First-principles data

When an N atom (bonded to 2 C and Zr, and to Ir of the surface; one of 2 alike) of intact adsorbed Zr(NMe2)4 on p(2×2)-O/Ir(111) (0.25 ML, fcc hollow) (θ = 0.98 nm⁻²) is calculated with PBEsol ΔSCF on r²SCAN+rVV10 geometries (remark: its lab check passed, but had no case like this), the core-level N 1s binding energy (from the Fermi level, calibrated to one measured line) is 397.98 eV.
When an In atom (bonded to 6 O; 2.87 Å from the defect) at interstitial H (charge -1; as a hydroxyl; nearest metals In at 2.6 Å, Ga at 2.8 Å, Ga at 2.8 Å, In at 2.9 Å and Ga at 3.0 Å) in amorphous In-Ga oxide (In:Ga = 3:1) is calculated with r2SCAN (remark: not checked against measurements; a learned potential made the glass; it may ionize in a larger cell; metals trap two of the electrons, and in HSE06 such forms are almost never as stable as charge +1; without the cell's charged background, about 0.2 eV higher per unit of positive charge; with the core hole its sign may differ), the initial-state In 1s binding-energy shift (relative to its element's mean in the defect-free film) is -0.09 eV and the initial-state In 1s binding-energy shift (relative to the same atom without the defect) is -0.14 eV.
When gaseous Si(OH)3(N(CH3)2) is calculated with ωB97X-D3(BJ), the dipole moment is 0.92 D.
We ran transition-state theory on PBEsol with r²SCAN+rVV10's prefactor on a single Mo adatom on Rh(100) (remark: the same calculation in r2SCAN+rVV10 missed its lab check on barriers; the prefactor is assumed, and may be tenfold off) and found that its rate per path of exchange with a surface atom (25 °C) is 2.3e-05 s⁻¹, its rate per path of exchange with a surface atom (100 °C) is 0.065 s⁻¹, its rate per path of exchange with a surface atom (250 °C) is 560 s⁻¹ and its rate per path of exchange with a surface atom (400 °C) is 86000 s⁻¹.